- LiAlTe2 [R3m]: DFT (PBE) reciprocal of the direction-averaged inverse hole effective mass 0.499 m0
- beta-Sn₃N₄: DFT (PBEsol) lowest optical phonon frequency at Γ (imaginary shown as negative) 32.20 cm-1